DFT results

- niobium-doped 2H-WS$_{2}$ (P63/mmc) at a doping concentration of 2.3×10²¹ cm⁻³ (12.5% of W sites), layered bulk, neutral dopants in a periodic supercell, undoped r2SCAN+rVV10 lattice parameters, without SOC: TASK on r2SCAN+rVV10 geometries (remark: not checked against measurements) Fermi level below the valence band edge (undoped host with as many holes in rigid bands) 0.754 eV, density of states at the Fermi level (undoped host with as many holes in rigid bands) 9.5e+21 per eV per cm³
- P63mc 4H-SiC with 0.781% substitution of Si by Ga (3.8×10²⁰ cm⁻³), neutral dopants periodically arranged on hexagonal sites (4 C neighbors, symmetry 3m), undoped lattice constants from r2SCAN, SOC omitted: r2SCAN (remark: not checked against measurements; another form is close in energy, and other methods may prefer it) Fermi level below the valence band edge (undoped host with as many holes in rigid bands) 0.085 eV, density of states at the Fermi level (undoped host with as many holes in rigid bands) 6.7e+21 per eV per cm³